Crystal	Space group	System	Theory	Formation energy E_f [eV]
Y6CuBi2	P31m	neutral Cu-on-Y antisite (14-fold site), 27-atom cell, from the pure elements	PET-OMat-S (machine-learned potential)	0.70